Computed values

We ran DFT (LDA) on the RuNi(1 0 0) surface (C2/m) (film thickness 8.3 Å) and found that its electronic density of states near the Fermi level (within about 0.2 eV) is 1.366 states/eV per atom. When Fe₃CoB₂ (Fmm2) is calculated with DFT-PBE, the electronic density of states near the Fermi level (within about 0.2 eV) is 0.733 states/eV per atom, the spin polarization P close to the Fermi level is -16.47 % and the largest single-site spin moment (m_max) is 1.924 μB. When the CoPd(112̄0) surface (R3̄m) (film thickness 7.9 Å) is calculated with DFT-PBEsol, the electronic density of states near the Fermi level (within about 0.2 eV) is 1.198 states/eV per atom, the spin polarization P close to the Fermi level is -77.95 % and the largest single-site spin moment (m_max) is 2.004 μB. When the CoCu(1 0 0) surface (C2/m) (film thickness 4.1 Å) is calculated with DFT-PBE, the electronic density of states near the Fermi level (within about 0.2 eV) is 0.965 states/eV per atom, the spin polarization P close to the Fermi level is -66.57 % and the largest single-site spin moment (m_max) is 1.776 μB. We ran DFT-PBEsol on the Cd₃In(0 1 0) surface (Immm) (film thickness 11.1 Å) and found that its electronic density of states near the Fermi level (within about 0.2 eV) is 0.319 states/eV per atom. When a (001) film of NaHg (~8 Å thick, outermost Hg replaced by Ga) is calculated with DFT-PBE, the electronic density of states near the Fermi level (within about 0.2 eV) is 0.805 states/eV per atom. We ran DFT-PBEsol on Rh2SiGe (Pmc21) and found that its electronic density of states near the Fermi level (within about 0.2 eV) is 0.349 states/eV per atom. We ran DFT-PBEsol on a (111) film of Zr (~10 Å thick, outermost Zr replaced by Ti) and found that its electronic density of states near the Fermi level (within about 0.2 eV) is 1.606 states/eV per atom, its spin polarization P close to the Fermi level is 21.18 % and its largest single-site spin moment (m_max) is 0.560 μB. When the B2 PtAl(1 1 0) surface (Pm3̄m) (film thickness 8.7 Å) is calculated with DFT (LDA), the electronic density of states near the Fermi level (within about 0.2 eV) is 0.361 states/eV per atom. When Al₃Ag (Pm3̄m) is calculated with WC, the electronic density of states near the Fermi level (within about 0.2 eV) is 0.350 states/eV per atom and the mean Fermi speed is 12.90 10⁵ m/s. When Cu (Fm-3m) is calculated with DFT (LDA), the electronic density of states near the Fermi level (within about 0.2 eV) is 0.293 states/eV per atom and the mean Fermi speed is 11.09 10⁵ m/s. When the (010) surface of PtPdSi2 (Pmc21) (12.1 Å film) is calculated with vdW-DF-cx, the electronic density of states near the Fermi level (within about 0.2 eV) is 0.470 states/eV per atom. When a (110) film of TaC (~8 Å thick, outermost Ta replaced by Nb) is calculated with DFT (r2SCAN), the electronic density of states near the Fermi level (within about 0.2 eV) is 0.293 states/eV per atom. We ran DFT (r2SCAN) on the ordered Zr₀.₅Ti₀.₅C(112̄0) surface (R3̄m) (film thickness 8.0 Å) and found that its electronic density of states near the Fermi level (within about 0.2 eV) is 0.368 states/eV per atom. We ran DFT (r2SCAN) on the HfTaSi(0 1 0) surface (Ima2) (film thickness 6.3 Å) and found that its electronic density of states near the Fermi level (within about 0.2 eV) is 0.878 states/eV per atom. When the FeCoPt(1 0 0) surface (Imm2) (film thickness 5.3 Å) is calculated with DFT-PBEsol, the electronic density of states near the Fermi level (within about 0.2 eV) is 1.088 states/eV per atom, the spin polarization P close to the Fermi level is -63.35 % and the largest single-site spin moment (m_max) is 3.026 μB.